With rev-vdW-DF2//r²SCAN+rVV10, we obtain for the reaction O-Ni(acac)* + H2 → O-NiH* + Hacac (co-reactant's ligand exchange; following O-H* + Ni(acac)2 → O-Ni(acac)* + Hacac; the grafted Ni is bonded to one O and one OH of the surface) on α-cristobalite SiO$_2$(101) with 4.9 Q3 silanols (single Si-OH) per nm² (1.63 nm² cell) (remark: not checked against measurements) an adsorption energy of the reactant before it reacts (negative values mean binding) of -0.04 eV, a reaction energy from separated reactants to separated products of 1.87 eV, a ΔE$_{rxn}$ from the separated reactants to the separated products, at the most favourable site found of 1.65 eV, an energy of the adsorbed products relative to the separated reactants, before desorption of 1.05 eV and an energy required to desorb the gaseous product of 0.82 eV.